Computed values

- SrAg(SeO3)2 (C2/c, No. 15), at 300 K: r2SCAN meta-GGA median free path (heat carriers) 16 nm, median speed (heat carriers) 1.9 km/s, median lifetime (heat carriers) 6.8 ps
- SrLaON (R3m), at 600 K: r2SCAN meta-GGA median free path (heat carriers) 6.9 nm, median speed (heat carriers) 2.8 km/s, median lifetime (heat carriers) 2.5 ps